DFT-PBEsol run on GaIn5P6 (No. 5) finished: lowest optical-branch frequency at the BZ center (negative for an imaginary mode) = 65.66 cm^-1